DFT results

Q: What does PBE0-D3(BJ) give for gaseous [V(NCO)4]2 (remark: a ground state's spin is unsure)?
A: The shortest centre–ligand V–N bond length is 1.832 Å, the largest V-N separation between central V and a ligand N is 2.165 Å, the IAO atomic charge at the V center is 1.45 e, the q<sub>Bader</sub>(V), central atom is 2.15 e and the M–M distance, where M is the central atom is 3.260 Å.